| Formula | Symmetry | Functional | Charge neutrality level (CNL) measured from the top of the valence band [eV] |
|---|---|---|---|
| Sr2Cd2SbAsF2 | P4mm | an estimate of the branch point (r²SCAN+rVV10) | -0.37 |
| hexagonal Tl2Ga4O9 | P63/mcm, No. 193 | an estimate of the branch point (r²SCAN+rVV10) | 2.25 |
| Cd9O2S7 | P-4m2 | an estimate of the branch point (r²SCAN+rVV10) | 1.48 |
| Cd3InNS3 | Pmn21 | an estimate of the branch point (r²SCAN+rVV10) | 1.27 |
| CdIn3GeN5 | C2221 | an estimate of the branch point (r²SCAN) | 1.36 |
| TlPbBiMg3In2O12 | R3 | an estimate of the branch point (r²SCAN) | 2.85 |
| orthorhombic BiGaGe10O24 | Cmm2, No. 35 | an estimate of the branch point (r²SCAN) | 2.42 |